Simulation summary

compound & symmetry & method & CIELAB lightness & CIELAB a* & b* value & CIELAB chroma C* \\
\hline
Ba-Pd-In compound Ba3Pd7In2 & R-3m & r²SCAN & 77 & -2 & 2 & 3 \\
Pd-Pt-Cu compound PdPtCu3 & C2/m & r²SCAN & 84 & 0.00 & 5 & 5 \\
AgCu2Mg2Sc2Zn & P-4m2 & r²SCAN & 74 & 6 & 9 & 11 \\
magnesium palladium arsenide (Mg4Pd3As) & R-3m & r²SCAN & 84 & -2 & 4 & 5 \\
pyrite-type silicon diphosphide & Pa-3 & r²SCAN & 75 & 0.00 & -2 & 2 \\
zirconium aluminum phosphide (Zr6Al2P) & P-62m & r²SCAN & 76 & 5 & 10 & 11 \\
tantalum niobium boride (TaNb2B4) & Immm & r²SCAN & 76 & 1 & 2 & 2 \\
titanium iridium aluminum carbide (Ti3IrAl2C) & Fd-3m & r²SCAN & 75 & 0.00 & 2 & 2 \\